DFT results

According to r²SCAN+rVV10 with HSE06 band edges, antisite molybdenum on the tellurium sublattice in cadmium telluromolybdate (P-42₁m, #113) (remark: further charges may be stable) has a number of unpaired spins in charge state +2 of 0.00, a number of unpaired spins in charge state +1 of 1, a number of unpaired spins in charge state 0 of 2 and a number of unpaired spins in charge state -1 of 3.
According to r²SCAN with HSE06 band edges, a nitrogen monovacancy in Li₂Mg₂P₃O₉N (P2₁3, #198) has a number of unpaired spins in charge state +3 of 0.00, a number of unpaired spins in charge state +1 of 0.00, a number of unpaired spins in charge state 0 of 1, a number of unpaired spins in charge state -1 of 0.00, a number of unpaired spins in charge state -2 of 1 and a number of unpaired spins in charge state -3 of 0.00.
At the r²SCAN with HSE06 band edges level, a tungsten monovacancy in BiCuW₂O₈ (P-1, #2) shows a number of unpaired spins in charge state -5 of 1 and a number of unpaired spins in charge state -6 of 0.00.
According to r²SCAN with HSE06 band edges, nickel incorporated on the vanadium sublattice in brannerite-type cadmium metavanadate has a number of unpaired spins in charge state +2 of 3, a number of unpaired spins in charge state 0 of 1, a number of unpaired spins in charge state -1 of 0.00 and a number of unpaired spins in charge state -3 of 2.
At the r²SCAN with HSE06 band edges level, interstitial Zr in BaZrO3 (R-3c) shows a number of unpaired spins in charge state +4 of 0.00, a number of unpaired spins in charge state +3 of 1, a number of unpaired spins in charge state -1 of 3 and a number of unpaired spins in charge state -2 of 0.00.
At the r²SCAN with HSE06 band edges level, Al on Sn's site in Sn(SO3)2 (P21/c) (remark: further charges may be stable) shows a number of unpaired spins in charge state 0 of 1 and a number of unpaired spins in charge state -1 of 0.00.
According to r²SCAN+rVV10 with HSE06 band edges, Si on N's site in C28H16Cu2FeN12 (P-1) (site 2i at 0.12 0.09 0.86) has a number of unpaired spins in charge state 0 of 1 and a number of unpaired spins in charge state -1 of 0.00.
At the r²SCAN with HSE06 band edges level, a calcium monovacancy in B1 calcium sulphide shows a number of unpaired spins in charge state +2 of 0.00, a number of unpaired spins in charge state -1 of 1 and a number of unpaired spins in charge state -2 of 0.00.